Simulation summary

When monoclinic K$_{2}$MgNp$_{3}$O$_{12}$ (space group C2/m) is calculated with r2SCAN shifted to the HSE06 gap, the refractive index at 589 nm in a direction 12° from the a axis is 1.93, the refractive index at 43° from [001] at a wavelength of 589 nm is 2.06 and the refractive index at 589 nm for light polarized along b is 2.06. We ran r2SCAN+rVV10 shifted to the HSE06 gap on rhombohedral NiSc$_{7}$I$_{12}$ (space group R$\bar{3}$) and found that its ordinary-ray index of refraction at a wavelength of 589 nm is 2.28 and its refractive index along the c axis at 589 nm is 1.59. When monoclinic Rb$_{3}$AgNi$_{2}$F$_{9}$ (space group C2/m) is calculated with r2SCAN+U shifted to the HSE06 gap, the refractive index at 42° from [001] at a wavelength of 589 nm is 1.76, the refractive index at 589 nm in a direction 44° from the a axis is 2.14 and the refractive index at 589 nm for light polarized along b is 2.22. We ran r2SCAN+U shifted to the HSE06 gap on fresnoite-type Rb$_{2}$V$_{3}$O$_{8}$ and found that its ordinary-ray index of refraction at a wavelength of 589 nm is 1.94 and its refractive index along the c axis at 589 nm is 1.93. We ran r2SCAN shifted to the HSE06 gap on Hg2CdO2(SeO4) (space group P-1) and found that its refractive index at 26° from [001] at a wavelength of 589 nm is 1.91, its principal refractive index at 589 nm approximately along b* is 2.00 and its refractive index at 589 nm in a direction 4° from the a axis is 2.10. When orthorhombic GaPoCl (space group Pnnm) is calculated with r2SCAN+rVV10 shifted to the HSE06 gap, the index of refraction for a-polarized light (589 nm) is 2.80, the refractive index at 589 nm for light polarized along b is 2.66 and the refractive index along the c axis at 589 nm is 3.36. We ran r2SCAN+rVV10 shifted to the HSE06 gap on monoclinic AgRhBr$_{4}$ (space group C2/m) and found that its refractive index at 35° from [001] at a wavelength of 589 nm is 2.80, its refractive index at 589 nm for light polarized along b is 2.96 and its refractive index at 589 nm in a direction 23° from the a axis is 3.66. We ran r2SCAN+U+rVV10 shifted to the HSE06 gap on CsNpVI6 (space group P312) and found that its ordinary-ray index of refraction at a wavelength of 589 nm is 1.89 and its refractive index along the c axis at 589 nm is 1.84. When β-glycine (aminoacetic acid) is calculated with r2SCAN+rVV10 shifted to the HSE06 gap, the refractive index at 589 nm for light polarized along b is 1.53, the refractive index at 6° from [001] at a wavelength of 589 nm is 1.62 and the n (λ = 589 nm, E nearly ⊥ bc) is 1.72. When Cu3Ti2Nb2O12 (space group C2/m) is calculated with r2SCAN shifted to the HSE06 gap, the refractive index (589 nm, nearly ⊥ ab plane) is 2.48, the refractive index at 589 nm for light polarized along b is 2.50 and the refractive index at 589 nm in a direction 3° from the a axis is 2.50. We ran r2SCAN+U shifted to the HSE06 gap on NaSr2UF8 (space group I4/mmm) and found that its ordinary-ray index of refraction at a wavelength of 589 nm is 1.52 and its refractive index along the c axis at 589 nm is 1.53. When triclinic Li$_{8}$Nb$_{2}$O$_{9}$ (space group P$\bar{1}$) is calculated with r2SCAN shifted to the HSE06 gap, the refractive index at 7° from [001] at a wavelength of 589 nm is 1.95, the refractive index at 589 nm in a direction 10° from the a axis is 1.97 and the principal refractive index at 589 nm approximately along b* is 1.98. When trigonal CaAgGaF$_{6}$ (space group P$\bar{3}$1c) is calculated with r2SCAN shifted to the HSE06 gap, the ordinary-ray index of refraction at a wavelength of 589 nm is 1.50 and the refractive index along the c axis at 589 nm is 1.48. When rhombohedral silver gallium oxide (space group R3m) is calculated with r2SCAN shifted to the HSE06 gap, the ordinary-ray index of refraction at a wavelength of 589 nm is 2.33 and the refractive index along the c axis at 589 nm is 2.39. We ran r2SCAN+rVV10 shifted to the HSE06 gap on orthorhombic LuSeAt (space group Pmmn) and found that its index of refraction for a-polarized light (589 nm) is 2.63, its refractive index at 589 nm for light polarized along b is 2.54 and its refractive index along the c axis at 589 nm is 2.47. We ran r2SCAN shifted to the HSE06 gap on tetragonal RaMg$_{2}$H$_{6}$ (space group P4/mmm) and found that its ordinary-ray index of refraction at a wavelength of 589 nm is 1.93 and its refractive index along the c axis at 589 nm is 1.89.